r2SCAN run on Be₂SnSiAs₄ in No. 82 finished: harmonic mean of the directional hole effective masses = 0.204 mₑ
r2SCAN+SOC run on YSbS₃ in No. 11 finished: harmonic mean of the directional hole effective masses = 0.731 mₑ
PBEsol run on Al₂Ga₂AsSb₃ in No. 25 (remark: doubtful: the gap is so narrow that the bands may be inverted) finished: harmonic mean of the directional hole effective masses = 0.094 mₑ
r2SCAN+D3(BJ) run on ScZn₃GaO₆ in No. 160 finished: harmonic mean of the directional hole effective masses = 1.159 mₑ
LDA run on Mg₂AgAlS₄ in No. 121 finished: harmonic mean of the directional hole effective masses = 1.800 mₑ
PBEsol run on LiInSeTe in No. 160 finished: harmonic mean of the directional hole effective masses = 0.353 mₑ
TASK run on ZnMg₃SeTe₂S in No. 6 finished: harmonic mean of the directional hole effective masses = 0.638 mₑ
PBEsol run on AgGeP in No. 160 finished: harmonic mean of the directional hole effective masses = 0.266 mₑ, arithmetic mean of the Voigt and Reuss shear moduli = 26.97 GPa, Hill Young's modulus EH = 71.13 GPa, elastic stiffness c11 = 107.6 GPa, elastic stiffness c12 = 23.66 GPa
PBEsol run on MgZn4SSe4 in R3m finished: harmonic mean of the directional hole effective masses = 0.311 mₑ, arithmetic mean of the Voigt and Reuss shear moduli = 24.94 GPa, Hill Young's modulus EH = 66.07 GPa, elastic stiffness c11 = 103.3 GPa, elastic stiffness c12 = 44.64 GPa
PBEsol run on Ca₂Cu₄Se₃S in No. 8 finished: harmonic mean of the directional hole effective masses = 0.258 mₑ, arithmetic mean of the Voigt and Reuss shear moduli = 22.29 GPa, Hill Young's modulus EH = 60.90 GPa, Γ-point frequency of the computational cell's topmost phonon branch = 276.9 cm^-1, enthalpy of mixing ΔH_mix from the P3̄m1 end members CaCu₂S₂ and CaCu₂Se₂ = 3.947 meV/atom, polycrystalline Poisson's ratio ν (Hill average) = 0.366
PBEsol run on InGaS₂ in No. 46 finished: harmonic mean of the directional hole effective masses = 0.457 mₑ, Γ-point frequency of the computational cell's topmost phonon branch = 393.7 cm^-1
MS0 run on NaGeO₆I in No. 149 (remark: doubtful) finished: harmonic mean of the directional hole effective masses = 5.162 mₑ
MN15-L run on CsLiCdTe₂ in No. 119 finished: harmonic mean of the directional hole effective masses = 0.519 mₑ
r2SCAN run on InGaAlN3 in Cmc21 (remark: doubtful) finished: harmonic mean of the directional hole effective masses = 0.596 mₑ
PBEsol run on K₂Li₄AsSb in No. 25 finished: harmonic mean of the directional hole effective masses = 0.346 mₑ, arithmetic mean of the Voigt and Reuss shear moduli = 12.37 GPa, Hill Young's modulus EH = 30.59 GPa, polycrystalline Poisson's ratio ν (Hill average) = 0.237, polycrystalline P-wave velocity = 3.768 km/s
LDA run on CaMg₂NP in No. 123 finished: harmonic mean of the directional hole effective masses = 0.132 mₑ, median energy of optical excitations = 3.078 eV
r2SCAN run on Ca6SSe3Te2 in C2/m finished: harmonic mean of the directional hole effective masses = 0.422 mₑ
HLE17 run on LiSbTe₂ in No. 166 finished: harmonic mean of the directional hole effective masses = 0.635 mₑ
MVS run on BaCa₃S₄ in No. 123 (remark: doubtful) finished: harmonic mean of the directional hole effective masses = 0.559 mₑ
r2SCAN run on In₃Ga₄P₄As₃ in No. 160 finished: harmonic mean of the directional hole effective masses = 0.197 mₑ
PBEsol run on SiAsN in P213 finished: harmonic mean of the directional hole effective masses = 0.353 mₑ, enthalpy of mixing ΔH_mix from the Pa3̄ end members SiN₂ and SiAs₂ = 403.0 meV/atom
rMS-RPBEl run on Cs₄H₄TeSSe₂ in No. 8 (remark: doubtful: it relaxed to a cell whose proportions differ from the given one's by over 8%) finished: harmonic mean of the directional hole effective masses = 1.569 mₑ, enthalpy of mixing ΔH_mix from the P1 end members Cs₂H₂SSe and Cs₂H₂TeSe = 0.344 meV/atom
LDA run on Cs₄ZnP₂ in No. 166 finished: harmonic mean of the directional hole effective masses = 0.919 mₑ, arithmetic mean of the Voigt and Reuss shear moduli = 7.02 GPa, Hill Young's modulus EH = 18.59 GPa, elastic stiffness c11 = 28.68 GPa, elastic stiffness c12 = 13.92 GPa, elastic stiffness c13 = 9.25 GPa
optB86b-vdW run on Al₅As₄Sb in No. 119 (remark: doubtful) finished: harmonic mean of the directional hole effective masses = 0.244 mₑ